## orthorhombic YAgOS [Pcca]
r2SCAN meta-GGA results
second-order elastic constant C44: 7.8 GPa
second-order elastic constant C55: 57.6 GPa
second-order elastic constant C66: 32.0 GPa

## orthorhombic NaCHN4·H2O [Pmma]
r2SCAN+rVV10 results
second-order elastic constant C11: 36.2 GPa
second-order elastic constant C12: 14.4 GPa
second-order elastic constant C13: 9.7 GPa
second-order elastic constant C22: 91.1 GPa
second-order elastic constant C23: 31.1 GPa
second-order elastic constant C33: 58.8 GPa

## monoclinic Mg2InAlF8 [C2/m]
r2SCAN meta-GGA results
second-order elastic constant C11: 42.7 GPa
second-order elastic constant C12: 18.4 GPa
second-order elastic constant C13: 5.2 GPa
second-order elastic constant C22: 121 GPa
second-order elastic constant C23: 39.1 GPa
second-order elastic constant C33: 110 GPa

## hexagonal Sc3PdAl3Sn2 [P-62m]
r2SCAN meta-GGA results
second-order elastic constant C11: 143 GPa
second-order elastic constant C12: 65.3 GPa
second-order elastic constant C13: 62.3 GPa
second-order elastic constant C33: 169 GPa
second-order elastic constant C44: 72.5 GPa

## monoclinic Sc2FeGeSi [C2/m]
r2SCAN meta-GGA results
second-order elastic constant C11: 195 GPa
second-order elastic constant C12: 64.0 GPa
second-order elastic constant C13: 49.4 GPa
second-order elastic constant C22: 205 GPa
second-order elastic constant C23: 62.4 GPa
second-order elastic constant C33: 207 GPa

## BaCu6Te6S [P2]
r2SCAN meta-GGA results
second-order elastic constant C11: 84.5 GPa
second-order elastic constant C12: 38.6 GPa
second-order elastic constant C13: 41.6 GPa
second-order elastic constant C22: 83.1 GPa
second-order elastic constant C23: 39.2 GPa
second-order elastic constant C33: 83.0 GPa

## VCrNiIr [Pmmm]
r2SCAN meta-GGA results
second-order elastic constant C44: 167 GPa
second-order elastic constant C55: 140 GPa
second-order elastic constant C66: 158 GPa

## orthorhombic TbCoC2 [Amm2]
r2SCAN meta-GGA results
second-order elastic constant C11: 238 GPa
second-order elastic constant C12: 84.6 GPa
second-order elastic constant C13: 103 GPa
second-order elastic constant C22: 405 GPa
second-order elastic constant C23: 174 GPa
second-order elastic constant C33: 339 GPa

## orthorhombic Ba2PdCu3 [Fmmm]
r2SCAN meta-GGA results
second-order elastic constant C11: 83.4 GPa
second-order elastic constant C12: 31.6 GPa
second-order elastic constant C13: 41.6 GPa
second-order elastic constant C22: 65.4 GPa
second-order elastic constant C23: 31.3 GPa
second-order elastic constant C33: 83.5 GPa

## Cu2(NO3)4·5H2O [C2/c]
r2SCAN+rVV10 results
second-order elastic constant C11: 56.8 GPa
second-order elastic constant C12: 20.0 GPa
second-order elastic constant C13: 16.2 GPa
second-order elastic constant C22: 59.6 GPa
second-order elastic constant C23: 12.6 GPa
second-order elastic constant C33: 33.1 GPa

## monoclinic La2Bi4O9 [C2]
r2SCAN meta-GGA results
second-order elastic constant C46: 5.9 GPa

## hexagonal ZnZr4N2S [P-6m2]
r2SCAN meta-GGA results
second-order elastic constant C11: 272 GPa
second-order elastic constant C12: 113 GPa
second-order elastic constant C13: 95.9 GPa
second-order elastic constant C33: 253 GPa
second-order elastic constant C44: 108 GPa